First-principles data

PBEsol+SOC gives FeRh4Si2 (R-3m) a N(E) within ~0.2 eV of EF of 0.406 states/eV per atom, a maximum local spin moment of 3.028 μB and a maximum on-site orbital magnetic moment (absolute value) of 0.068 μB.